## ZrNbRu2 (space group P4/mmm)
PBEsol results
density of states within about 0.4 eV of the Fermi energy: 0.963 states/eV per atom

## Ta₂V₃Rh (space group P6₃/mmc), point defect Hf_Ta, 1 in 12
optB88-vdW results
density of states within about 0.4 eV of the Fermi energy: 1.013 states/eV per atom